compound, space group, system, method, remark, result
tetragonal Co1 Ru3 Sc4, "I4/mmm, tetragonal", -, r²SCAN, -, mass per unit volume 6.95 g/cc; energy relative to competing phases 8 meV atom⁻¹; cohesive energy per atom 5.47 eV per atom; total density of states (TDOS) at E_F 0.65 per eV per atom
Cu2MgSnS4, I-42m, -, r2SCAN+rVV10, -, mass per unit volume 4.06 g/cc; energy relative to competing phases 29 meV atom⁻¹; cohesive energy per atom 3.96 eV per atom
hexagonal Sb3 Sc5, "P63/mcm, hexagonal", -, r2SCAN+rVV10, -, average volume per atom 22.6 Å³ per atom
monoclinic As3 Cd2 P1 Sn2, "C2, monoclinic", -, G0W0 from r2SCAN (with r2SCAN's spin-orbit coupling added), -, theoretical G0W0+SOC direct band gap 0.35 eV; theoretical offset of the smallest direct gap above the band gap in G0W0 with SOC 0.00 eV
triclinic Fe7 O18 Ti5, "P1, triclinic", -, r2SCAN+U, -, bulk modulus K 189 GPa
trigonal F6 Li1 Rb1 Sn1, "P-31c, trigonal", -, HSE, -, theoretical band-gap energy 8.04 eV
monoclinic Ge1 S3 Si1, "P21/c, monoclinic", -, r2SCAN+rVV10, -, mass per unit volume 2.83 g/cc; energy relative to competing phases 26 meV atom⁻¹; cohesive energy per atom 4.15 eV per atom
monoclinic Ba5 In2 O2, "C2/m, monoclinic", (1 1 1) face, r2SCAN+rVV10, -, E_vac − E_F 2.14 eV
orthorhombic Bi2 Ca2 Mg1, "Cmc21, orthorhombic", -, HSEsol, -, theoretical band-gap energy 0.69 eV
orthorhombic Ca1 O6 Pb1 Ti2, "Amm2, orthorhombic", -, r²SCAN, -, mass per unit volume 5.72 g/cc; energy relative to competing phases 13 meV atom⁻¹; cohesive energy per atom 6.11 eV per atom
monoclinic C5 Ta5 Zr1, "C2/m, monoclinic", -, r²SCAN, -, shear modulus G 179 GPa; Young's modulus E 445 GPa
Sc4C3, Pm-3m, -, r2SCAN+rVV10, the magnetic order is undecided, highest magnetic moment on any atom 0.04 μB; saturation magnetization 0.07 T; magnitude of the spin polarisation P at the Fermi energy 32 %
Ta2NiRh5, Pbam, -, r²SCAN, -, current spin polarization (I_maj − I_min)/(I_maj + I_min) 0.00 %; smallest principal plasma frequency 3.76 eV; maximum plasma frequency over all directions 3.98 eV; resistivity × mean free path (ρλ) 13.1 10⁻¹⁶ Ω m²; (ρλ)_min (best transport axis) 12.2 10⁻¹⁶ Ω m²; (ρλ)_max (worst axis) 13.7 10⁻¹⁶ Ω m²
tetragonal Cu1 Ga2 Ti1, "P4/mmm, tetragonal", -, r2SCAN+rVV10, -, shear modulus G 78 GPa; Young's modulus E 196 GPa
hexagonal As2 Co1 Zr6, "P-62m, hexagonal", -, r²SCAN, -, mass per unit volume 7.21 g/cc; energy relative to competing phases 11 meV atom⁻¹; cohesive energy per atom 5.74 eV per atom; total density of states (TDOS) at E_F 0.78 per eV per atom
orthorhombic Tc1 U2, "Cmmm, orthorhombic", -, r2SCAN+rVV10, -, mass per unit volume 17.20 g/cc; energy relative to competing phases 144 meV atom⁻¹; cohesive energy per atom 6.18 eV per atom; total density of states (TDOS) at E_F 1.55 per eV per atom